Simulation summary

Formula & Space group & observed & Functional & Result \\
\hline
C18H18Br2N2 & P21/c & - & r²SCAN+rVV10 & electron density of states mass 3.1 m_e; effective density of conduction states at 300 K 1.4e+20 per cm³; distance to the next conduction band 0.00 eV; hole mass 13 m_e; hole density of states mass 16 m_e; effective density of valence states at 300 K 1.6e+21 per cm³ \\
BaCo(SeO3)2 & Pnma & - & r²SCAN+U & electron effective mass 3.20 electron masses \\
Na6Au2O & Fm-3m & - & r2SCAN meta-GGA & absorption of a small sphere in water (400 to 700 nm) 28 μm²/μm³; absorption of a small sphere in water (700 to 1350 nm) 17 μm²/μm³ \\
Ta2Ru3Pd3 & Pmmm & - & r2SCAN meta-GGA & volume 14.8 Å³ per atom \\
La4InGe3 & Pmm2 & - & r2SCAN meta-GGA & electrons per atom (filled shells, La 5d) 2.1; band centre from the Fermi level (filled shells, La 5d) -1.68 eV; electrons per atom (filled shells, La 4f) 0.1; band centre from the Fermi level (filled shells, La 4f) -1.42 eV; electrons per atom (filled shells, In 5s) 1.1; band centre from the Fermi level (filled shells, In 5s) -5.38 eV \\
Sr2UO5 & P21/c & formation enthalpy -2635.6 kJ/mol, or -3.4145 eV/atom (298 K) & r2SCAN meta-GGA & formation energy -3.40 eV per atom \\
Ba3ZnSi2 & P21/c & - & r2SCAN meta-GGA & elastic constant (C11) 31.6 GPa; elastic constant (C12) 25.2 GPa; elastic constant (C13) 17.1 GPa; elastic constant (C22) 38.2 GPa; elastic constant (C23) 18.5 GPa; elastic constant (C33) 45.4 GPa \\
C26H34I2N6Ni & P-1 & - & r²SCAN+rVV10 & formation energy -0.04 eV per atom \\